| crystal | case | theory | remark | Bader charge of the reacting O atom at the transition state [e] | Bader charge of the reacting H atom at the transition state [e] | Bader charge of the reacting Hf atom at the transition state [e] | Bader charge of the reacting Cl atom at the transition state [e] |
|---|---|---|---|---|---|---|---|
| amorphous HfO2 with 6.7 OH per nm² | reaction O-H* + HfCl4 → O-HfCl3* + HCl at a full inhibitor layer of dichlorodimethylsilane (bound by SiMe2Cl2 + H* → SiC2H6Cl* + HCl; 3.3 per nm²), less one molecule per cell,, 1.19 nm² cell | r2SCAN+rVV10 | one patch of a glass that a learned potential made | -1.30 | 0.38 | 2.48 | -0.38 |